Formula & Case & Functional & Remark & O 1s core ionization energy (relative to the vacuum level of the surface with no adsorbate, calibrated using one experimental peak) [eV] & Oxygen 1s core-electron binding energy shift (ΔCEBE) from the same level in the substrate [eV] \\
\hline
F-terminated m-HfO₂(1̄11) (18.3 F nm⁻²) & O atom (bonded to 2 O) of intact adsorbed O3, 0.76 nm⁻² coverage & PBEsol ΔSCF on r2SCAN+rVV10 geometries & its lab check passed, but had no case like this; the surface is metastable, as it has a lower form; less sure, as electrons probably drifted into a level that the hole pulls down; functionals disagree widely & 544.98 & 7.15 \\